Crystal  Case  Theory  Remark  Vertical charge transition level above the Si VBM (charge +2 → +1) [eV]  Lattice relaxation energy following the vertical +2 → +1 transition [eV]  Offset ΔQ of the potential energy minima in the configuration coordinate diagram, +2/+1 [amu^½ Å]
oxygen vacancy near the SiO$_2$/Si(001) interface  0.6 Å deep in the a-SiO$_2$ layer measured from interface 2, bonded to 2 Si  HSE06  one site in one model; one charge is only metastable; this method missed its lab check  0.36  0.59  3.8